Calculated properties

Calculations on ordered Ag2Se0.5S0.5 (I41md, no. 109) with r2SCAN+rVV10 yield a V/N of 23.0 Å³ per atom.
Calculations on Mg2Rh3Ge (P-3m1) with r2SCAN yield a CIELAB lightness of 76, a colour parameter a* of 1, a b* value of 0.00 and a chroma C* of 1.
Calculations on ScCoNi2C (P4/mmm, no. 123) with r2SCAN yield a G of 71.4 GPa, a Young's modulus E of 191 GPa, a Poisson's ratio σ of 0.34, a ρ of 6.83 g cm⁻³, a bulk modulus B of 193 GPa and an AU of 1.5.
Calculations on Pd6AuSn (P4/mmm, no. 123) with r2SCAN yield a Pd-4d N(EF) per eV per Pd atom of 0.70, an Au-5d N(EF) per eV per Au atom of 0.21, a Sn-5s N(EF) per eV per Sn atom of 0.16 and a Sn-5p N(EF) per eV per Sn atom of 0.24.
Calculations on Mg3Zr5 (Pmm2, no. 25) with r2SCAN yield a density of electronic states at εF of 0.77 per eV per atom.
With r2SCAN, we obtain for Ag2Ta3TeS6 (Amm2, no. 38) a computed energy gap including spin-orbit interaction of 0.00 eV.
Calculations on P2Te2S9 (Cc, no. 9) with r2SCAN+rVV10 yield a number of electrons in occupied 3p states per P atom of 2.8, a number of electrons in occupied 5s states per Te atom of 1.9, a mean energy of the filled tellurium 5s states measured from the valence band edge of -11.57 eV, a number of electrons in occupied 5p states per Te atom of 3.1, a number of electrons in occupied 3p states per S atom of 4.5 and a mean energy of the filled sulfur 3p states measured from the valence band edge of -2.50 eV.
Calculations on CsKPtP2 (Cmcm, no. 63) with r2SCAN+rVV10 yield a conduction-band effective mass of 0.98 m₀.